Computed values

ZnCoIrZr [F-43m, no. 216] was studied in PBEsol+DMFT, where its largest long-lived d-shell local moment in the paramagnetic state equals 0.190 μB, its highest instantaneous on-site magnetic moment of the d electrons equals 1.437 μB and its effective mass enhancement equals 1.341.